DFT results

We ran LDA on Cu2ZrTe3 (space group C2/m) (at 6 GPa) and found that its electronic DOS in a window of about ±0.4 eV centered on the Fermi energy is 0.158 states/eV per atom.

We ran MGGAC on rhombohedral In$_5$Al$_2$As$_4$Bi$_3$ (space group R3m) and found that its electronic DOS in a window of about ±0.4 eV centered on the Fermi energy is 0.038 states/eV per atom.

We ran r²SCAN on V2Ni4Al3Ga3 (space group I4/mmm) and found that its electronic DOS in a window of about ±0.4 eV centered on the Fermi energy is 0.493 states/eV per atom, its maximum zone-centre phonon frequency ω$_{max}$ of the modelled cell is 343.1 cm^-1 and its enthalpy of mixing ΔH$_{mix}$ from the P4/mmm end members VNi$_2$Al$_3$ and VNi$_2$Ga$_3$ is -5.362 meV atom⁻¹.

We ran BEEF-vdW on hexagonal InZr$_2$ (space group P6$_3$/mmc) and found that its electronic DOS in a window of about ±0.4 eV centered on the Fermi energy is 1.080 states/eV per atom.